Q: What does r2SCAN+rVV10 give for silver pertechnetate in I4_1/amd?
A: The density is 4.98 g/cc, the signed distance to the hull of all other phases (positive above) is 59 meV atom⁻¹ and the E_coh per atom is 4.72 eV/atom.

Task: estimate the r²SCAN result for Y2AlTaO7 in P2_1.
Answer: density 6.45 g/cc, signed distance to the hull of all other phases (positive above) 68 meV atom⁻¹ and E_coh per atom 7.14 eV/atom

Task: estimate the r²SCAN result for NaIn2 in P6_3/mmc.
Answer: density 5.28 g/cc, E_coh per atom 2.19 eV/atom and total density of states (TDOS) at E_F 0.352 per eV per atom

Task: estimate the r²SCAN result for Ca2ScAsO6 in P2_1/c.
Answer: density 4.39 g/cc and E_coh per atom 5.69 eV/atom

Task: estimate the r2SCAN+D4 result for AcHO in P42/mmc.
Answer: density 7.99 g/cc and signed distance to the hull of all other phases (positive above) 24 meV atom⁻¹

Task: estimate the optB86b-vdW result for InTeCl in Pnnm.
Answer: density 4.83 g/cc and signed distance to the hull of all other phases (positive above) -14 meV atom⁻¹

Q: What does r2SCAN+U give for BaSm2NiO5 in Immm?
A: The density is 7.39 g/cc and the signed distance to the hull of all other phases (positive above) is -5 meV atom⁻¹.

Q: What does r²SCAN give for La6MoO12 in R-3?
A: The density is 6.12 g/cc, the signed distance to the hull of all other phases (positive above) is 8 meV atom⁻¹ and the E_coh per atom is 6.77 eV/atom.